Computed values

## zincblende zinc selenide [F-43m], As at the Se position, most favourable atomic arrangement for each defect charge
HSE06 hybrid DFT results
remark: not checked against measurements
ε(0/-1) − E_VBM at ΔV/V = -1.5% (hydrostatic): 0.573 eV
ε(0/-1) − E_VBM at ΔV/V = +1.5% (hydrostatic): 0.591 eV
ε(0/-1) − E_VBM at -2% (001) biaxial strain, lowest-energy orientation: 0.564 eV
ε(0/-1) − E_VBM at +2% (001) biaxial strain, lowest-energy orientation: 0.538 eV
CTL (0/-1) from the valence band edge at -1% strain, [110] uniaxial loading, most favourable orientation: 0.560 eV
CTL (0/-1) from the valence band edge at +1% strain, [110] uniaxial loading, most favourable orientation: 0.572 eV

## initially bare Si(100), with buckled dimers (p(2×2)), after adding 13.5 F per nm², one impact of a neutral 25 eV H atom, incident along the normal, on a line that passes 0.72 Å from F 1.0 Å above the top and 1.81 Å from Si 0.2 Å below the top, slab at 0 K, at the moment of the greatest force on the projectile
r²SCAN molecular dynamics results
remark: one trajectory, not a mean
force acting on the projectile: 69.4 eV/Å
separation between the projectile and its nearest Si neighbour: 0.78 Å
projectile KE: 9.77 eV

## amorphous InGaZnO4 with 6.9 OH per nm², band of the bend of OH bonded to two Zn (the lower in wavenumber of 2 such; 2 modes per cell) at the reacting site after the step O-MoO2Cl* + H2O → O-MoO2(OH)* + HCl (earlier: MoO2Cl2 binds at O-H and loses Cl as HCl), 1.2 nm² cell
r²SCAN+rVV10 results
remark: such values missed their lab check in r2SCAN+rVV10; one small patch, and a learned potential made the glass; the product may have lower forms
intensity-weighted mean harmonic frequency: 767 cm⁻¹
harmonic wavenumber with deuterium substituted for hydrogen: 579 cm⁻¹

## heavily oxygen-doped 3C-SiC (F-43m, doping concentration 1.5×10²¹ cm⁻³, 3.12% C-site substitution), ordered doping, neutral 3m-symmetry centers, lattice parameters constrained to undoped r2SCAN values, excluding spin-orbit coupling
HSE06 on r²SCAN geometries results
remark: not checked against measurements; another form is close in energy, and other methods may prefer it
energy shift on doping of the lowest component of the split conduction band minimum: -0.739 eV
spectral weight of the lowest CBM-derived level: 29 %
shift of the second-lowest split CBM level upon doping: 0.068 eV
spectral weight of the second-lowest level of the split conduction band edge: 66 %

## 2H-aluminum nitride, pair made of Si at the Al position and Zn at the Al position, charge +1, spin 1/2, about C1 symmetry, nucleus: N with 3 Al at 1.84 to 1.89 Å and 1 Zn at 1.95 Å, 3.28 Å from the atom with the most spin
DD-PBE0 on HSE06 geometries results
¹⁴N Fermi contact hyperfine constant: 2.11 MHz
¹⁴N anisotropic hyperfine constant b (A∥ = a + 2b): 3.20 MHz
¹⁴N nuclear quadrupole coupling constant: 0.96 MHz
net spin within the atom's Voronoi cell: 0.059 electrons

## adsorbed HI on Ru(0001) with preadsorbed Cl at 5.9 atoms/nm², lateral cell area: 1.02 nm²
RPBE//rev-vdW-DF2 results
remark: the same calculation in rev-vdW-DF2 missed its lab check on clean surfaces
adsorbate binding energy (negative = attractive): -0.12 eV

## oxidation of the Al–P bond in the AlP cluster model Al(OH)2(H2O)-PH2 by H2O2 in aqueous solution, 3 additional explicit waters, etchant concentration 1 mol L⁻¹, via a stepwise oxidation mechanism, not the lowest route located
ωB97M-V/C-PCM//B3LYP-D4 results
remark: this method missed its lab check; probably too high, as this functional overestimates saddles with a long O-O bond; the metal has fewer neighbors than in many solids, so may react far more easily than its film; the metal may hold too few waters; ωB97M-V's barriers on metals are below measured ones
overall free-energy barrier ΔG‡ (25 °C, largest climb from the reactants or any earlier minimum): 74.4 kJ mol⁻¹

## 4H-SiC [P63mc], Be on Si's site next to P on Si's site, 4H polytype, charge 0, spin 1/2, on the hexagonal site of Si and the quasi-cubic site of Si, about C1 symmetry, nucleus: Si with 4 C at 1.86 to 1.90 Å, 1.86 Å from the atom with the most spin, the 2nd highest in isotropic coupling's size of 3 such
PBEsol on HSE06 geometries results
remark: the isotropic part lacks core polarization
A_iso(²⁹Si): 16.5 MHz
anisotropic HF interaction constant b for ²⁹Si (defined by A∥ = a + 2b): 0.32 MHz

## a shorted capacitor of polar (Pca21) Hf0.5Zr0.5O2 (111) between Pt(111) electrodes, 6 cation planes thick, ordered alloy, fcc Pt strained to fit the film, abrupt single-domain model, polarization counted from cubic fluorite, with 1 O removed for each outermost cation at its top interface, polarized toward the top interface
LDA on r²SCAN+rVV10 geometries results
remark: not checked against measurements; an electrode reconstructed; the film became polar in the plane at an interface
electric field across the film thickness (negative when opposing the polarisation): -5.9 MV/cm

## amorphous indium gallium zinc oxide with an atomic ratio of In:Ga:Zn = 5:1:6, In atom (with a share of the trapped electrons; neighbours O at 2.12, 2.15, 2.16, 2.22 and 2.52 Å; nearest metal Zn at 2.94 Å; 4.73 Å from the defect) at interstitial H (charge -1; as a hydroxyl; nearest metals In at 2.6 Å, In at 2.6 Å, In at 2.6 Å, Ga at 2.7 Å and Zn at 2.9 Å)
r2SCAN meta-GGA results
remark: not checked against measurements; a learned potential made the glass; it may ionize in a larger cell; metals trap two of the electrons, and in HSE06 such forms are almost never as stable as charge +1; includes a lasting rearrangement of the glass; without the cell's charged background, about 0.2 eV higher per unit of positive charge; with the core hole its sign may differ
initial-state In 1s core-level shift (CLS) from the mean In binding energy in the defect-free film: 0.00 eV
change in the atom's initial-state In 1s binding energy on introducing the defect: 0.00 eV

## B–O bond cleavage in B(OH)F-OSi(OH)3 (a borosilicate glass cluster model) by H2F3⁻ in aqueous solution, microsolvated by 3 extra waters, 1 mol/L etchant, associative route
r²SCAN-D4/SMD//B3LYP-D4 results
remark: this method missed its lab check
ΔGRC relative to isolated reactants (T = 25 °C): 0.3 kJ mol⁻¹
Gibbs activation energy ΔG‡ of TS1 measured from the separate reactants (2 H transfers with formation of the B-F bond, 25 °C): 9.5 kJ mol⁻¹
relative Gibbs energy of the intermediate adduct (25 °C, separated reactants taken as zero): -34.3 kJ mol⁻¹
product-complex free energy at 25 °C, referenced to the free reactants: -28.3 kJ mol⁻¹

## antimonselite (antimony triselenide), Sn at the Se position, Wyckoff position 4c, 3-fold coordinated by Sb, mean distance 2.87 Å, elemental reservoirs
HSE06 hybrid DFT results
remark: a lower state may be missing; not checked against measurements
formation energy in the -2 charge state with the Fermi level at the valence band maximum: 3.63 eV

## amorphous indium gallium zinc oxide with an atomic ratio of In:Ga:Zn = 3:2:1, O atom (bonded to 2 Ga and 2 Zn; 3.28 Å from the defect) at interstitial H (charge -1; as H on metal; nearest metals Zn at 1.7 Å, In at 1.8 Å, In at 2.6 Å, In at 3.3 Å and Ga at 3.7 Å)
LAK on r²SCAN geometries results
remark: such values missed their lab check; a learned potential made the glass; usually not the lowest form at this charge
¹⁷O quadrupolar coupling constant C_Q: 3.62 MHz

## amorphous indium gallium zinc oxide with an atomic ratio of In:Ga:Zn = 1:2:1, In atom (bonded to 4 O; to 6 O without the defect; 3.82 Å from the defect) at an O vacancy holding one H (charge -1; as H on metal; the missing O was bonded to 1 In and 2 Ga; nearest metals Ga at 1.9 Å, Ga at 1.9 Å, Zn at 3.0 Å, Ga at 3.1 Å and Ga at 3.2 Å)
HSE06 on r²SCAN geometries results
remark: such values missed their lab check, which had only other elements; a learned potential made the glass; it may ionize in a larger cell; metals trap two of the electrons, and in HSE06 such forms are almost never as stable as charge +1; includes a lasting rearrangement of the glass
quadrupole coupling constant C_Q of ¹¹⁵In: 244 MHz

## amorphous indium gallium zinc oxide with an atomic ratio of In:Ga:Zn = 2:3:1, Zn atom (bonded to 4 O at 1.88 to 2.08 Å), quenched structure 8, no defects
r²SCAN with semicore states results
remark: such values missed their lab check; a learned potential made the glass
C_Q(⁶⁷Zn): 23.4 MHz

## an O vacancy near the interface of amorphous La2O3 on amorphous SiO2, 6.1 Å into the amorphous La2O3 from interface 1, at a site bonded to 4 La
HSE06 hybrid DFT results
remark: one site in one model
net magnetic moment (spin only) in charge state +2: 0.00 μ_B
closest La–La distance across the vacancy at charge +2: 4.38 Å